We ran DFT-HSE06 on N on O's site next to a vacancy of O in cubic Y2O3 (space group Ia-3) (charge 0, spin 1/2, about C1 symmetry, nucleus: Y with 5 O at 2.18 to 2.27 Å, 4.21 Å from the atom with the most spin) (remark: hardly checked against measurements for such a metal; the orbital term is left out, and may be large; the isotropic part lacks core polarization) and found that its yttrium-89 principal hyperfine coupling closest to zero is -48.8 MHz, its ⁸⁹Y hyperfine A-tensor eigenvalue of second-largest magnitude is -49.2 MHz and its ⁸⁹Y HFC principal value (largest in magnitude) is -66.5 MHz.

When Ag_C in diamond (carbon) (μ_tot(q = +1) = 2 μB, μ_tot(q = 0) = 3 μB) is calculated with DD-r2SCAN (remark: the spin is unsure), the ΔQ (+1/0) is 1.03 amu^½ Å and the largest atomic displacement between the +1 and 0 charge states is 0.08 angstrom.

When the reaction N(surface) + 3 HF(g) → 3 F(surface) + NH3(g) on AlN(10-10) with Al–F and N–H capping, one per top atom, after 2.2 N per nm² have each given way to 3 F (surface area of 0.93 nm² per cell) is calculated with RPBE//r2SCAN+rVV10 (remark: not checked against measurements; a rebuilt layer, which a real surface needn't reach), the average reaction energy from zero to this coverage is -2.19 eV and the average ΔE of reaction over the coverage range from 1.1 per nm² to the present coverage is -2.55 eV.

We ran rev-vdW-DF2 on the band of the bend of OH bonded to two Hf (the 2nd highest in wavenumber of 6 such; one mode per cell) at the reacting site before the step O-H* + O-HfCl3* → (O)2HfCl2* + HCl (earlier: HfCl4 binds at O-H and loses Cl as HCl) on HfO2 (amorphous, surface OH: 6.7 nm⁻²) (in-plane cell area of 1.2 nm²) (remark: not checked against measurements; one small patch, and a learned potential made the glass) and found that its surface-normal component of the infrared intensity per cell is 0.2 km/mol.

We ran ωB97X-D3(BJ) on the TaBr4F···HF precursor complex on the gas-phase protolysis pathway to TaBr3F2 + HBr (singlet spin state) and found that its entropy with respect to the infinitely separated reactants (298 K, 1 bar) is -120.0 J/(mol K) and its Hirshfeld fragment charge (first reactant) is -0.12 e.

When Zr–O bond cleavage in Zr(OH)3-OZr(OH)3 (a cluster model of ZrO2) by H3PO4 in aqueous solution (1 more explicit water molecule(s), etchant 1 M, mechanism in which the metal first takes up the new group) is calculated with ωB97M-V/C-PCM//B3LYP-D4 (remark: this method missed its lab check; the change with temperature is unreliable; the metal has fewer neighbors than in many solids, so may react far more easily than its film; the metal may hold too few waters; ωB97M-V's barriers on metals are below measured ones; forms with a further bridge, which can be much lower, were left out), the log10(k_Eyring/s⁻¹) per bond at 80 °C with 1 mol/L etchant is -1.1 and the log10(k_Eyring/s⁻¹) per bond at 160 °C with 1 mol/L etchant is 1.1.

When Ru_Al in Al2SbAs (space group P-4m2) (alloy with ordered site occupancies, growth conditions best suited to forming the defect, μ_Ru − μ_Ru(elemental) = -1.3 eV, μ_Al − μ_Al(elemental) = -0.48 eV) is calculated with r2SCAN+rVV10 with HSE06 band edges (remark: the defect may not keep this charge in a larger cell; not checked against measurements), the formation energy (charge +2, Fermi level at VBM) is 3.29 eV.

We ran DFT-HSE06 on wurtzite ZnO:Zr with 2.08% cation-site substitution and 2.08% of cation sites vacant for charge compensation (zero external stress, random alloy modelled by one Zn46ZrO48 SQS) (remark: not checked against measurements) and found that its unit-cell dimension a is 3.270 angstrom and its lattice parameter c is 5.165 angstrom.

When C in place of Si at the coincidence-lattice heterointerface of C54 TiSi2(001) and body-centred cubic Ta(110) (substituting for Si 0.3 Å from the interface plane, one solute atom per 1.18 nm², matched at 6:15 surface cells, rotated by 10.7°, Ta strained by 1.6% and 0.2%, with a the shortest axis and c the longest) is calculated with DFT-r2SCAN (remark: not checked against measurements; an idealized interface, with no sites tried inside the Ta; a lower, rearranged form isn't counted; the solute relaxes over 1 Å off that site), the segregation energy from its most stable form, off the lattice sites beside an empty Si site, in bulk TiSi2 (negative if bound) is -2.40 eV.

We ran DFT-r2SCAN on an O atom (neighbours Ga at 1.87 Å (which has 4 O), Ga at 1.93 Å (4 O), Ga at 1.94 Å (5 O); 2.69 Å from the defect) at an O vacancy (charge +2; the missing O was bonded to 1 In, 2 Ga and 1 Zn; nearest metals Zn at 2.2 Å, Ga at 2.3 Å, Ga at 2.3 Å, In at 2.5 Å and Ga at 3.3 Å) in a-InGaZnO (In:Ga:Zn = 2:3:1) (remark: not checked against measurements; a learned potential made the glass; includes a lasting rearrangement of the glass; without the cell's charged background, about 0.2 eV higher per unit of positive charge; with the core hole its sign may differ) and found that its O 1s BE shift (initial state only) vs. mean O BE of the defect-free film is 0.76 eV and its O 1s binding energy shift in the initial-state approximation, relative to the same atom without the defect is 0.60 eV.

We ran ωB97M-V//r2SCAN+rVV10 on the reaction O-H* + Ti(NMe2)4 → O-Ti(NMe2)3* + HNMe2 (first ligand exchange) on OH- and H-capped Si0.5Ge0.5(100) (OH on the Si, H on the Ge of each dimer, on alternate sides of the row) (A = 1.22 nm² per surface cell) (remark: r2SCAN+rVV10 missed its lab check on barriers; one random arrangement of the alloy) and found that its ΔE‡ (from the adsorbed state) is 0.10 eV, its transition-state energy relative to the separated reactants is -0.82 eV, its Ea,rev (from adsorbed products) is 1.01 eV and its overall energy barrier including desorption (largest rise from any state to a later one) is 0.29 eV.

When the aqueous cleavage of the Si-P bond of SiH2(OH)-PH2 (a cluster model of phosphorus-doped silicon) by HF with H3O⁺ (1 M pre-complexed etchant, +3 explicit H2O, associative route) is calculated with LC-ωPBE-D3(BJ)/SMD//B3LYP-D4 (remark: this method missed its lab check), the Gibbs energy change ΔG for forming the prereaction complex from the separated reactants at 25 °C is 24.8 kJ/mol, the ΔG‡(TS1) relative to separated reactants (Si–F formation + 2 H transfers, 25 °C) is 50.8 kJ/mol, the G_rel of the 1st intermediate (adduct, T = 25 °C, referenced to separated reactants) is 16.4 kJ/mol, the G_rel of the 2nd TS (H transfer, 25 °C, reference: reactants at infinite separation) is 40.4 kJ/mol, the G(INT2, adduct) − G(separated reactants) at 25 °C is 2.8 kJ/mol and the Int3 adduct free energy vs. free reactants (25 °C) is -7.7 kJ/mol.